DFT results

At the r2SCAN level, cubic Dy2Ge2O7 (dysprosium pyrogermanate) (space group Fd-3m) (remark: 4f moments left out) shows a net magnetic moment μ of 0.00 μ_B/atom. At the r2SCAN level, hexagonal Li2HfV6N9 (space group P6_3/mcm) (remark: the magnetic order is undecided) shows a net magnetic moment μ of 0.00 μ_B/atom.